Computed values

Crystal & Space group & Functional & Largest atomic moment [μB] & Magnetisation [T] & Lead of parallel spins over the best other order [meV per magnetic atom] \\
\hline
CdMnSiO5 & C2/c & r²SCAN & 2.38 & 0.00 & -38 \\